How well do first-principles methods describe Lu5Rh4Ge10 (P4/mbm)?

Band gap
- calculated, r2SCAN: 0.00 eV
- measured: 0 eV (tP38 (Co4Sc5Si10 type), a metal, no gap)